Calculated properties

transition-state theory on rev-vdW-DF2//r2SCAN+rVV10 run on amorphous SiO2 film surface with an areal OH density of 4.1/nm², reaction [C2H3O2]* + Mo(PhEt)2 → [C2H3O2]Mo(PhEt)* + PhEt (Mo(PhEt)2 = bis(ethylbenzene)molybdenum) at a full inhibitor layer of acetic acid (bound by AcOH + OH* → C2H3O2* + H2O; 3.4 per nm²), 1.45 nm² cell, gas at 10 Pa (remark: not checked against measurements; from a constrained structure, not a true saddle; one patch of a glass that a learned potential made; the slab has a lower form; with estimated vibrations) finished: Arrhenius parameter Ea for the rate constant from the adsorbed state at 250 °C = 2.05 eV, log10(k/s⁻¹) from the adsorbed state at 250 °C = -7.0, log10(k_rev/s⁻¹) at 250 °C = 3.9, base-10 logarithm of the reactive sticking coefficient, 250 °C = -21.2